When tetragonal W3B2 (#127) is calculated with r2SCAN (remark: metallic, and in good metals electrons carry most of the heat), the electronic thermal conductivity from the Wiedemann–Franz law at room temperature is 34 W/m·K, the Pugh's ductility index (B/G) is 1.80, the longitudinal wave velocity is 6.06 km/s, the shear sound velocity is 3.43 km/s, the mean sound velocity vm is 3.81 km/s, the Debye characteristic temperature is 503 K and the κL,min is 1.4 W/m·K.